With rVV10, we obtain for Al2Se2Te (No. 71) a near-Fermi-level density of states (DOS, window half-width ≈ 0.4 eV) of 0.352 states/eV per atom. With hybrid DFT (HSE06), we obtain for Ag substituting for In in CuIn2Bi2 (C2/c) (1 in 12) a near-Fermi-level density of states (DOS, window half-width ≈ 0.4 eV) of 0.352 states/eV per atom. With HISS, we obtain for a neutral Ti vacancy (next to 3 C) in Ti5Al2CN2 (R-3m) (40-atom cell) a near-Fermi-level density of states (DOS, window half-width ≈ 0.4 eV) of 0.425 states/eV per atom. With DFT (r2SCAN), we obtain for Ca6La3AlGa2N3 (C2/m) a near-Fermi-level density of states (DOS, window half-width ≈ 0.4 eV) of 0.757 states/eV per atom, an arithmetic mean of the Voigt and Reuss shear moduli of 36.70 GPa, an isotropic Young's modulus in the Voigt–Reuss–Hill (VRH) scheme of 90.92 GPa, a highest zone-center phonon frequency of the computed cell of 371.1 1/cm, an E_mix (ref. Ca2LaAlN and Ca2LaGaN, both P4/mmm) of 0.595 meV atom⁻¹ and a ν (Hill average) of 0.239.